Computed values

1. individual silver atom adsorbed on the (111) surface of copper under an equibiaxial compressive strain of 1.5%: r²SCAN+rVV10 nearest Cu neighbor distance at the minimum-energy binding site 2.54 Å, zad − z_top(clean) at the lowest-energy site 2.06 Å, net atomic charge from Bader analysis at the most stable site 0.04 e, abs(ms) of the adatom from Hirshfeld partitioning, lowest-energy adsorption site 0.00 μ_B, energy cost of moving from the fcc to the hcp hollow 0.007 eV
2. single Mo adatom on a coherently strained Cu bilayer on a substrate of Pt(111): PBEsol (remark: functionals disagree on its spin; the added element's arrangement is assumed) closest Cu separation at the diffusion saddle point (lowest-barrier hop) 2.40 Å, hTS of the easiest hop (zero at the clean surface's outermost atom) 0.45 Å, Bader charge at the saddle point for the most favorable hop 0.45 e, unsigned Hirshfeld spin moment of the adatom in the transition state for the easiest hop 2.14 μ_B